{"compound": "TaRhPt", "space_group": "P63/mmc", "system": "using the TaRhCo cell parameters", "method": "PBEsol+DMFT", "largest lasting moment of a d shell in the paramagnet [μB]": 0.075, "largest instantaneous moment of a d shell [μB]": 1.223, "mass enhancement of the quasiparticles": 1.075}
{"compound": "LaAlSi", "space_group": "P-6m2", "system": "using the LaAlGe cell parameters", "method": "HISS", "calculated band gap [eV]": 0.0}
{"compound": "ordered Cd0.75Zn0.25Te", "space_group": "Pm", "method": "LDA", "formation energy [eV per atom]": -0.3}
{"compound": "CaCu2Se2", "space_group": "P-3m1", "method": "PBEsol", "formation energy [eV per atom]": -0.8}
{"compound": "Ca2PdZnP2", "space_group": "P-6m2", "method": "MACE-MPA-0 (machine-learned potential)", "bulk modulus [GPa]": 58}
{"compound": "Sc2NiPd", "space_group": "P4/mmm", "method": "MACE-MPA-0 (machine-learned potential)", "remark": "without LO-TO splitting", "highest zone-center phonon frequency [cm⁻¹]": 225}
{"compound": "InSnI2Br", "space_group": "Cm", "method": "HSE06", "mean distance from I to its nearest neighbour [Å]": 3.152, "mean distance from Br to its nearest neighbour [Å]": 2.858}
{"compound": "Zn2STe", "space_group": "P-4m2", "method": "PBEsol", "calculated smallest direct gap [eV]": 0.875}